At the RPBE//r2SCAN+rVV10 level, the ligand transfer F* + BCl3 → Cl* + BFCl2, which hands Cl to a top Al atom (originally bonded to 2 O and 2 F) on fluorinated alpha-Al2O3(0001), 10.2 F/nm² (periodic surface cell, 1.37 nm² in area) (remark: not checked against measurements; the starting site has a lower form) shows a ΔE_min of the bound states found relative to the separated reactants of 0.08 eV and a ΔE from the most strongly bound state found to the isolated products of -0.36 eV.
According to transition-state theory on ωB97M-V//r2SCAN+rVV10, the ligand transfer F* + B(CH3)3 → CH3* + BF(CH3)2, which hands CH3 to a top Mg atom (originally bonded to 5 F) on (110) MgF2 (periodic surface cell, 1.58 nm² in area) (remark: r2SCAN+rVV10 missed its lab check on barriers; a lower path may exist; the products lie above the transition state) has a log10(k/s⁻¹) from the adsorbed state at 150 °C of -13.0, a log10(k/s⁻¹) from the adsorbed state at 250 °C of -8.0 and a log10(k/s⁻¹) from the adsorbed state at 350 °C of -4.6.
At the HSE06 ΔSCF level, a Si atom (bonded to 2 N at 1.79 to 1.82 Å, 1 Si at 2.33 Å and 1 Ga at 2.40 Å; 1.1 Å from the defect's centre; 1.6 Å into the amorphous Si3N4 from the interface at the metal face (0001) of Al0.25Ga0.75N) at an N vacancy (charge -1; 1.2 Å into the amorphous Si3N4 from the interface at the metal face (0001) of Al0.25Ga0.75N) in a stack of Si3N4 on the polar faces of Al0.25Ga0.75N (remark: atoms' shifts narrowly missed their lab check; one small model of the interface; the frozen core made Si's shifts 12% too large in test molecules) shows a Si 2p XPS peak shift toward higher binding energy from the average position inside the amorphous Si3N4 before the defect is introduced of -2.12 eV.
At the r2SCAN molecular dynamics level, one impact of a neutral 15 eV Ar atom on clean Si0.5Ge0.5(100) with the p(2×2) buckled-dimer reconstruction (incident along the normal, aimed at a point 0.1 Å from the highest atom, which is Ge, on a line that passes 0.09 Å from Ge at the top and 1.84 Å from Ge 1.7 Å below the top, slab at 0 K) (remark: one trajectory, not a mean) shows a minimum projectile–Ge separation during the impact of 1.64 Å, a maximum recoil energy E_r,max of Si slab atoms of 2.56 eV and a maximum recoil energy E_r,max of Ge slab atoms of 11.76 eV.
At the rev-vdW-DF2 level, HCHO on the θ-CuAl2(101) surface terminated by Al and Cu (remark: this method missed its lab check) shows an E_ad (negative = bound) of -1.60 eV and a formation energy referenced to gas-phase CH4, H2O and H2 of 0.74 eV.
According to r²SCAN, an O atom (bonded to 1 In and 2 Ga; 3.23 Å from the defect) at interstitial H (charge -1; as a hydroxyl; nearest metals In at 2.6 Å, In at 2.6 Å, In at 2.6 Å, Ga at 2.8 Å and In at 2.9 Å) in amorphous In-Ga-O with In:Ga = 2:1 (remark: such values missed their lab check; a learned potential made the glass; it may ionize in a larger cell; metals trap two of the electrons, and in HSE06 such forms are almost never as stable as charge +1) has a ¹⁷O quadrupolar coupling constant C_Q of 4.91 MHz and an EFG asymmetry parameter η of 0.40.
At the TASK level, nitrogen interstitial close to the amorphous HfO2/amorphous InGaZn4O7 interface (0.6 Å into the amorphous HfO2 from interface 2, bonded to 3 O at charge +5, bonded to 1 Hf + 1 In + 1 O + 1 Zn at charge -1) (remark: one site in one model; shallow levels aren't counted; includes a wider rearrangement of the stack; the defect moves or rebonds away from this site; its depth differs with its charge) shows a q(E_F = E_VBM), a-InGaZn4O7 of 5 e and a most stable charge state when E_F lies at the CBM of a-InGaZn4O7 of -1 e.
According to LAK with a full core hole on r2SCAN geometries, an O atom (neighbours In at 2.06 Å (which has 5 O), In at 2.16 Å (5 O), In at 2.32 Å (6 O); 2.36 Å from the defect) at an O vacancy (charge +2; the missing O was bonded to 4 In; nearest metals In at 2.1 Å, In at 2.2 Å, In at 2.4 Å, In at 2.8 Å and In at 3.6 Å) in amorphous In-Zn-O with In:Zn = 5:1 (broadening of 1 eV, energy axis shifted so the ZnO peak matches experiment) (remark: such values missed their lab check; a learned potential made the glass) has a rising-edge energy at 0.25 Mb in the O K-edge absorption spectrum of 529.92 eV, a centre of gravity of the oxygen K-edge X-ray absorption spectrum over 528–548 eV of 538.07 eV, an O K-edge XANES peak energy (peak 1 of 4) of 533.3 eV, an O K-edge photoabsorption peak location (no. 2 of 4) of 536.8 eV, a hν at O K-edge XAS peak 3 of 4 of 541.9 eV and an O K-edge XAS peak position (4th of 4 peaks) of 546.3 eV.
According to r2SCAN on HSE06 geometries, V_O-P_Si in hafnon (HfSiO4) (charge 0, spin 1/2, about Cs symmetry, nucleus: O with 1 P at 1.61 Å and 2 Hf at 2.25 to 2.31 Å, 2.25 Å from the atom with the most spin) (remark: this charge is never the stable one; in a test radical the isotropic part was over 25% off the all-electron value) has a ¹⁷O isotropic hyperfine coupling constant of 8.09 MHz and a ¹⁷O dipolar hyperfine coupling T (A∥ = a_iso + 2T) of 0.74 MHz.
According to r2SCAN+rVV10//rev-vdW-DF2, SiI3OCH(CH2N(CH3)2)(CH3)* on NiSi(010), Ni/Si termination, axis setting b < a < c (remark: the same calculation in rev-vdW-DF2 missed its lab check on binding energies; the surface itself rearranges) has a G_ads (harmonic), 10 Pa, 200 °C of -0.43 eV, a G_ads (harmonic), 10 Pa, 300 °C of -0.11 eV and a G_ads (harmonic), 10 Pa, 400 °C of 0.21 eV.
According to HSE06 ΔSCF on r2SCAN+rVV10 geometries, a surface O atom (bonded to H and Si, and to In of the adsorbate; donating an H bond to O; 0.1 Å below the adsorbate-free surface's top heavy atom) beside intact adsorbed InCl3 on Si(100)-2×1 surface saturated with H–Si–Si–OH dimers, all oriented the same way within a row (coverage = 0.85/nm2) (remark: its lab check passed, but had no case like this; the surface is metastable, as it has a lower form) has a binding energy E_b of the oxygen 1s level with respect to the vacuum level of the surface without adsorbates (calibrated to one measured line) of 537.30 eV.
According to r²SCAN, a vacant O site near the interface of the HfO2/SiO2 stack on the (001) face of Si (2.3 Å into the amorphous SiO2 from interface 3, the second interface of SiO2 with HfO2, at a site bonded to 2 Si, Fermi level at the VBM of Si, against O2 molecules) (remark: one site in one model; not converged with the cell's size; not checked against measurements) has an E_f (q = +1) of 7.11 eV.
According to LC-ωPBE-D3(BJ)/SMD//B3LYP-D4, the Si–Ge bond oxidation reaction between SiH2(OH)-GeH3 (cluster representation of SiGe) and the aqueous H2O2/NH3 system (stepwise oxidation mechanism, with 3 additional explicit waters, etchant as a preformed complex at 1 M) (remark: this method missed its lab check; ωB97M-V's barriers for Ge and SiGe are far above those from measured etch rates) has a largest free energy barrier at 25 °C measured from the reactants or any preceding minimum of 65.4 kJ mol⁻¹ and a per-bond log10 TST rate (rate in s⁻¹) for 1 M preassociated etchant at T = 25 °C of 1.3.
According to r2SCAN on HSE06 geometries, Zr_Hf-Ta_Hf in HfO2 (space group Pca2_1, no. 29) (charge 0, spin 1/2, about C1 symmetry, nucleus: Hf with 7 O at 2.04 to 2.24 Å, 3.5 Å from the atom with the most spin) (remark: hardly checked against measurements for such a metal; the electron may be partly the host's own; the isotropic part lacks core polarization) has an isotropic component of the ¹⁷⁷Hf hyperfine tensor of 8.49 MHz and a ¹⁷⁷Hf anisotropic hyperfine parameter b (A∥ = a + 2b) of 0.24 MHz.
According to LAK on r2SCAN geometries, an O atom (bonded to 1 Ga and 2 Zn at 1.85 to 1.94 Å) in amorphous Ga-Zn oxide (Ga:Zn = 1:2) (defect-free, quenched sample 5) (remark: such values missed their lab check; a learned potential made the glass) has a ¹⁷O quadrupolar coupling constant C_Q of 3.85 MHz.
According to optB88-vdW//rev-vdW-DF2, the reaction Al(C2H5)2(Cp)* → Al(C2H5)2* + (Cp)* on Al/Ru-terminated RuAl(110) (remark: this method puts whole depositions too far uphill; an adsorbate's ring lies on the surface, and has nearly left its metal) has a surface reaction energy ΔE, each adsorbate in its own cell of -0.22 eV.
At the rev-vdW-DF2 level, the band of the O-H stretch of OH bonded to Si (one mode per cell) at the reacting site before the step Si-O-H* + HfCl4 → Si-O-HfCl3* + HCl (earlier: SiCl4 binds at O-H and loses Cl as HCl, then H2O replaces the grafted group's Cl with OH, releasing HCl (three times)) on SiO2(101) (α-cristobalite, 4.9 single silanols/nm²) (computational cell 1.6 nm² in area) (remark: not checked against measurements) shows a surface-normal component of the infrared intensity per cell of 73 km/mol.
According to r²SCAN, an ordered alloy with C substituting for 1 of 8 N atoms in AlN (space group P6_3mc, no. 186) (wz-Al8N7C, charge-neutral, SG Cm, stretched along [0001] under uniaxial stress conditions) (remark: the structure may change to another form before the highest stress; the cell distorts with no load, and only one orientation of that was followed) has a μ_tot (per 16-atom cell, 18.4% tensile strain) of 1 μ_B.
According to HSE, a Si vacancy with added 2 H near the interface of Si2N2O on Si(001) (3.5 Å into the Si from interface 1) (remark: one site in one model; an unsure charge correction; a broken-symmetry spin state; this method missed its lab check) has an E(+2/+1) − E_V, with E_V of Si of 0.12 eV.
At the r²SCAN level, a Zn atom (with a share of the trapped electrons; neighbours O at 1.96, 1.98 and 1.99 Å; nearest metal Zn at 2.34 Å; 4.86 Å from the defect) at interstitial H (charge -1; as a hydroxyl; nearest metals Zn at 2.3 Å, Zn at 2.3 Å, Zn at 2.6 Å, In at 2.6 Å and In at 2.6 Å) in amorphous In-Zn-O with In:Zn = 1:5 (remark: a learned potential made the glass; metals trap two of the electrons, and in HSE06 such forms are almost never as stable as charge +1) shows an increase in s-electron count within the atomic sphere relative to the same atom without the defect of 0.08.
According to LAK on r2SCAN geometries, In2O3 (Ia-3) with Nb on 1.56% of the In sites (4.8×10²⁰ cm⁻³) (periodic array of neutral dopants, site beside 6 O, at the undoped r2SCAN lattice, site symmetry 2, no spin-orbit coupling) (remark: the same calculation in HSE06 missed its lab check) has an electron optical effective mass of 0.401 m0 and a ħω_p of 1.81 eV.
At the RPBE on rescaled rev-vdW-DF2 geometries level, O diffusion into the Si-terminated NbSi2(10-12) surface (1.0 O nm⁻², initial state: lowest-energy site ≤ 2.15 Å deep, final state: lowest-energy site 2.15–4.3 Å deep) (remark: not checked against measurements; a lower route may have been missed; not the effective barrier, as the route passes a lower minimum that would trap the atom) shows a transition-state energy relative to the initial state, excluding zero-point energy of 1.36 eV.
According to r²SCAN, Sn at the Σ5 (001) twist grain boundary in fcc Ir (substituting for Ir 1.2 Å from the boundary plane, one solute atom per 0.74 nm²) (remark: this method missed its lab check) has an energy change on moving the solute from a substitutional site in bulk Ir to the segregation site of -0.65 eV.
According to r2SCAN on r2SCAN+rVV10 geometries, a surface Cu atom (bonded to H and 9 Cu; level with the adsorbate-free surface's top heavy atom; one of 6 alike) beside the adsorbed product of the step SiH3* → SiH2* + H* (earlier: SiH4 dissociates at its bond to H) on adsorbate-free Cu(111) (coverage = 1.14/nm2) (remark: the product may have lower forms) has a ground-state Bader charge of Cu of 0.09 e, a final-state Bader charge of Cu, including the core-hole charge of 0.57 e and a difference between the highest and lowest initial-state Cu 2p3/2 shifts of like atoms of 0.08 eV.
At the r2SCAN-D4//ωB97X-D3(BJ) level, the gas-phase ligand exchange SiH2Br2 + SiH4 → SiH3Br + SiH3Br (remark: not checked against measurements) shows a ΔH_rxn at 298 K of 4.6 kJ mol⁻¹.
According to HSE, Ru on Al's site in GaAlSb2 (space group P-4m2) (an ordered alloy) (remark: spin-orbit coupling matters here, and is left out; less sure for a partly filled d or f shell; a charge may not be stable) has a (1−/2−) double acceptor level above the valence band of 1.05 eV and a (1−/2−) double acceptor level below the conduction band of 0.04 eV.
At the r2SCAN-D4/SMD//B3LYP-D4 with no outer waters and a literature proton hydration energy level, the aqueous equilibrium [Sb(OH)3] + Br⁻ + H⁺ ⇌ [SbBr(OH)2(H2O)] (remark: not checked against measurements, and ωB97M-V/SMD's mean absolute error on binding constants is 9.3 log units) shows a log10(K_eq) at T = 25 °C of 5.2.
At the rev-vdW-DF2 on r2SCAN+rVV10 geometries level, the reaction Si-O + HBr → Si-Br + H-O of one molecule with one Si-O bond in H-containing amorphous SiOCN (11 at.% H, simulated as Si40O40N18C10H14) (one bond selected for low E_TS, r = 1.63 Å, CN(attacked Si) = 4 O, CN(leaving O) = 2 Si, θ(Si–O–Si) = 156°) (remark: the same calculation in r2SCAN+rVV10 missed its lab check on reaction energies; the glass is a bond-switching model) shows a ΔE_rxn (vs. free molecule + empty glass, negative = favourable) of 0.08 eV.
According to GGA-PBEsol, polar orthorhombic (Pca21) Hf0.5Zr0.5O2 with Mg on 6.25% of the cation sites and compensating vacancies on 3.12% of the O sites ((111) film at 0% biaxial strain, one quasi-random Hf15Zr15Mg2O62 cell, uniform polarization reversal with the polar and spacer layers swapping roles) (remark: not checked against measurements) has a ferroelectric switching barrier of 50.8 meV per formula unit, a relative energy of the reversed state (initial state = 0, dopants not redistributed) of 38.9 meV per formula unit and a spontaneous polarisation along c, taken as half the switched charge of 45.6 μC/cm².
At the optB88-vdW//rev-vdW-DF2 level, CH2OH(ads) on Ru(0001) at a preadsorbed dmpd coverage of 1.3 nm⁻² (1.59 nm² cell, dmpd: 2,4-dimethylpentadienyl) (remark: the same calculation in rev-vdW-DF2 missed its lab check on clean surfaces; the clean surface's cell may differ in width) shows a change in adsorption energy relative to the clean surface (positive = weaker binding) of -0.01 eV.
According to HISS, a Ge vacancy near the interface of SiO2 on Si0.75Ge0.25(110) strained to Si (4.6 Å into the Si0.75Ge0.25 from interface 2, at a site bonded to 4 Si) (remark: one site in one model; one charge is only metastable; a nearby site is lower; a lower state of another sort isn't counted; includes a wider rearrangement of the stack; the carrier is trapped on other atoms nearby; its rebonding leaves an atom further out short of a bond; the same calculation in HSE06 missed its lab check) has a 0/-1 trap level above the Si0.75Ge0.25 valence band edge of 2.11 eV and a -1/-2 trap level above the Si0.75Ge0.25 valence band edge of -1.02 eV.
At the HSE level, a near-interface Ge dangling bond with two Si and one Ge back-bonds at SiO2 on strain-relaxed Si0.5Ge0.5(001) (0.5 Å into the Si0.5Ge0.5 from interface 2, total charge 0, reaction: Ge-H → bare Ge + H in a nearby bond) (remark: one path at one site in one model; the products have a lower arrangement; this method missed its lab check) shows an energy of reaction (final minus initial state) of 1.95 eV.